DFT results

## α-quartz SiO<sub>2</sub>, interstitial O
r2SCAN with HSE06 band edges results
ε(+/0) − E<sub>v</sub>: 1.09 eV
E<sub>c</sub> − ε(+/0): 6.69 eV
ε(0/−) − E<sub>v</sub>: 3.95 eV
E<sub>c</sub> − ε(0/−): 3.83 eV
ε(−/2−) − E<sub>v</sub>: 4.95 eV
E<sub>c</sub> − ε(−/2−): 2.83 eV

## yttrium gallium garnet (Ga<sub>5</sub>Y<sub>3</sub>O<sub>12</sub>), (110) surface, a half-occupied layer of Ga termination above O, from the bulk band edges
hybrid DFT (HSE06) results
valence band maximum below the vacuum level: 7.95 eV

## Sm<sub>2</sub>O<sub>2</sub>CN<sub>2</sub> (P-3m1), interstitial Sm
r2SCAN with HSE06 band edges results
remark: further charges may be stable; 4f levels left out
ε(3+/2+) − E<sub>v</sub>: 2.72 eV
E<sub>c</sub> − ε(3+/2+): 2.33 eV
ε(2+/+) − E<sub>v</sub>: 2.73 eV
E<sub>c</sub> − ε(2+/+): 2.31 eV
ε(+/0) − E<sub>v</sub>: 3.67 eV
E<sub>c</sub> − ε(+/0): 1.38 eV

## 3C-SiC (F-43m), As on C's site, in the growth that favours it most
r2SCAN with HSE06 band edges results
remark: further charges may be stable
defect formation energy with E<sub>F</sub> halfway between the VBM and CBM: 2.32 eV

## (10-12) In<sub>2</sub>BP<sub>3</sub>O<sub>12</sub> surface (P6<sub>3</sub>/m), O (out of InO) termination above a half-occupied layer of O, a half-occupied layer of O, a half-occupied layer of O, a half-occupied layer of O, P, P, In (out of InO) and 2 O, from the bulk band edges
DFT (r2SCAN) results
valence band maximum below the vacuum level: 9.66 eV

## (001) Sn<sub>3</sub>Rh<sub>4</sub>YSr<sub>2</sub> surface (P-4m2), a half-occupied layer of Sr termination above Sn and, on the other side, a half-occupied layer of Sr termination above Rh
DFT (r2SCAN) results
mean surface energy γ: 0.98 J/m²
azimuthally averaged mean surface stress (tensile > 0): 0.4 N/m

## TiFeRhAl (F-43m), (111) surface, ending in Ti over Rh, from the bulk band edges
hybrid DFT (HSE06) results
valence band maximum below the vacuum level: 3.31 eV

## Te (R-3), (02-21) surface, ending in Te over Te
r2SCAN+rVV10 results
surface energy per unit area: 0.29 J/m²

## hexagonal LaBr3 (P63/m), (11-20) surface, ending in Br over Br, from the bulk band edges
hybrid DFT (HSE06) results
valence band maximum below the vacuum level: 7.89 eV

## Y<sub>0.75</sub>Ca<sub>0.25</sub>VO<sub>3</sub> (Pnma), random alloy
r2SCAN+U results
remark: One of its two starts of the spins gave no result, and may have been far lower, so its energies are only upper limits
E<sub>form</sub>: -3.21 eV per atom

## C (Fd-3m), Ce on C's site
r2SCAN with HSE06 band edges results
unpaired electron number in the q = +2 state: 0.00
unpaired electron number in the q = +1 state: 1
unpaired electron number in the q = 0 state: 0.00
unpaired electron number in the q = -1 state: 1

## Sc<sub>2</sub>Te<sub>3</sub> (Fddd), Li at an interstitial site, in the growth that favours it most
r2SCAN+rVV10 with HSE06 band edges results
defect formation energy with E<sub>F</sub> halfway between the VBM and CBM: -0.15 eV

## BaGe<sub>2</sub>O<sub>5</sub> (Cmce), Cl substituting for O, site 8e at 0.25 0.25 0.25
DD-RSH-CAM results
ε(+/0) − E<sub>v</sub>: 5.49 eV
E<sub>c</sub> − ε(+/0): 0.02 eV

## Na8Ga2O7 (P21/c), Ga vacancy, site 4e at 0.19 0.72 0.15
r2SCAN with HSE06 band edges results
remark: further charges may be stable
ε(2+/+) − E<sub>v</sub>: 0.62 eV
E<sub>c</sub> − ε(2+/+): 3.36 eV
ε(+/0) − E<sub>v</sub>: 1.37 eV
E<sub>c</sub> − ε(+/0): 2.61 eV
ε(0/−) − E<sub>v</sub>: 1.97 eV
E<sub>c</sub> − ε(0/−): 2.01 eV

## LaPS<sub>4</sub> (I4<sub>1</sub>/acd), N substituting for S, site 32g at 0.07 0.0 0.84
r2SCAN+rVV10 with HSE06 band edges results
emission linewidth at 300 K for electron capture by the 0 charge state: 0.50 eV

## Zn<sub>7</sub>MgO<sub>8</sub> (Cm), neutral Zn vacancy defect, site 2a at 0.58 0 0.67, Zn-rich
DFT (r2SCAN) results
formation energy E<sub>f</sub>: 6.22 eV

## ZrVAl (Imma), (101) surface, ending in VAl2 over Zr and, on the other side, ending in Zr over V
DFT (r2SCAN) results
mean surface energy γ: 1.99 J/m²
azimuthally averaged mean surface stress (tensile > 0): 0.8 N/m

## MgCoBO4 (Pnma), Pr on Mg's site
r2SCAN with HSE06 band edges results
N<sub>unpaired</sub> (excluding 4f, q = +1): 0.00
N<sub>unpaired</sub> (excluding 4f, q = 0): 1

## Nb<sub>2</sub>ZnBa<sub>3</sub>O<sub>9</sub> (P-3m1), Nb-on-Zn antisite
hybrid DFT (HSE06) results
ε(3+/2+) − E<sub>v</sub>: 3.72 eV
E<sub>c</sub> − ε(3+/2+): 0.63 eV
ε(2+/0) − E<sub>v</sub>: 3.85 eV
E<sub>c</sub> − ε(2+/0): 0.50 eV

## Mo3Te2Se2S2 (P3m1), (0001) surface, ending in S over Mo, S and Te
r2SCAN+rVV10 results
work function Φ: 5.16 eV

## (110) Ir<sub>2</sub>ZnS<sub>4</sub> surface (Fd-3m), S termination above Ir
DFT (r2SCAN) results
work function Φ: 5.58 eV

## ScAu<sub>3</sub>O<sub>6</sub> (P-1), interstitial Au
hybrid DFT (HSE06) results
remark: further charges may be stable
ε(0/−) − E<sub>v</sub>: 1.85 eV
E<sub>c</sub> − ε(0/−): 0.69 eV

## wurtzite GaN (P63mc), Si on Ga's site next to interstitial F
hybrid DFT (HSE06) results
remark: F_i can rearrange into a lower defect
association energy for Si<sub>Ga</sub><sup>+</sup> + F<sub>i</sub><sup>-</sup> ⇌ (Si<sub>Ga</sub>–F<sub>i</sub>)<sup>0</sup> (energy cost of separating the pair): 0.48 eV

## C4H3KN2O4 (C2/c), (100) surface, ending in 4 N over OH, from the bulk band edges
r2SCAN+rVV10 results
electron affinity: 3.34 eV

## (010) PdRh<sub>2</sub>Mg<sub>8</sub> surface (C2/m), PdRh2Mg8 termination above PdRh2Mg8
DFT (r2SCAN) results
surface relaxation Δz of the outer Rh atoms (relative to the slab center, outward positive): -0.25 Å
surface relaxation Δz of the outer Pd atoms (relative to the slab center, outward positive): -0.51 Å

## (210) ZrP<sub>2</sub> surface (Pnma), Zr termination above 2 P
DFT (r2SCAN) results
surface relaxation Δz of the outer Zr atoms (relative to the slab center, outward positive): -0.36 Å

## (130) BiCd<sub>2</sub>O<sub>6</sub>As surface (Cmc2<sub>1</sub>), CdO termination above O
DFT (r2SCAN) results
offset of occupied surface levels above the VB edge: 0.52 eV
azimuthally averaged tensile surface stress: -0.1 N/m

## Mg<sub>2</sub>BaGe<sub>2</sub> (I4/mmm), neutral Ge vacancy defect, Ge-rich
DFT (r2SCAN) results
formation energy of the unrelaxed defect: 1.77 eV

## PaRbS<sub>3</sub> (Pm-3m), interstitial Pa
hybrid DFT (HSE06) results
remark: further charges may be stable
ε(4+/3+) − E<sub>v</sub>: 1.00 eV
E<sub>c</sub> − ε(4+/3+): 1.13 eV
ε(3+/2+) − E<sub>v</sub>: 1.38 eV
E<sub>c</sub> − ε(3+/2+): 0.75 eV
ε(2+/0) − E<sub>v</sub>: 1.54 eV
E<sub>c</sub> − ε(2+/0): 0.58 eV

## wurtzite GaSb (P63mc), Sb on Ga's site
r2SCAN+rVV10 with HSE06 band edges results
remark: further charges may be stable
0–0 transition energy for electron capture starting from charge state +1: 0.40 eV
lattice reorganization energy λ (e⁻ capture, initial q = +1): 0.20 eV

## (010) FeSbO<sub>4</sub> surface (Cmmm), O termination above FeSbO<sub>2</sub>, from the bulk band edges
hybrid DFT (HSE06) results
electron affinity: 5.58 eV

## (01-1) IrP<sub>3</sub>O<sub>9</sub> surface (P-1), O termination above P
DFT (r2SCAN) results
azimuthally averaged tensile surface stress: 0.3 N/m